{"formula": "amorphous solid W54Si36C10", "case": "quenched from the melt", "xc": "DFT-PBEsol", "remark": "a learned potential made the glass", "typical C–C nearest-neighbor distance [Å]": 3.14, "typical distance from C to its nearest Si neighbor [Å]": 2.62, "typical distance from C to its nearest W neighbor [Å]": 2.06, "typical Si–Si nearest-neighbor distance [Å]": 2.51, "typical distance from Si to its nearest W neighbor [Å]": 2.48, "typical W–W nearest-neighbor distance [Å]": 2.72}